Computed values

[DFT-HSE06] HfO2 [Pca21], In on Hf's site, charge +1, spin 1, about C1 symmetry, nucleus: O with 2 Hf at 2.03 to 2.14 Å, 1 O at 2.34 Å and 1 In at 2.44 Å, 2.97 Å from the atom with the most spin (remark: a lower, rearranged state exists; the electron may be partly the host's own): p-orbital spin population in the atom's PAW sphere = 0.447 electrons
[DFT-HSE06] alpha-alumina [R-3c], Ga_Al-C_Al pair, charge 0, spin 1/2, about C1 symmetry, nucleus: O with 4 Al at 1.84 to 1.97 Å, 2.57 Å from the atom with the most spin (remark: this charge is never the stable one): p-orbital spin population in the atom's PAW sphere = 0.010 electrons